DFT results

GeSi3 in P-4m2 by HSE06+SOC => intrinsic carrier concentration at 600 K 5.4e+15 per cm³, intrinsic carrier concentration at 900 K 2.2e+17 per cm³